We ran r²SCAN with spin–orbit coupling on Cd2Si2As3P [C2] and found that its undoped conductivity over relaxation time (best conducting, 900 K) is 0.0011 ×10¹⁸ per Ω m s, its undoped conductivity over relaxation time (second, 900 K) is 0.0010 ×10¹⁸ per Ω m s and its undoped conductivity over relaxation time (third, 900 K) is 0.00089 ×10¹⁸ per Ω m s.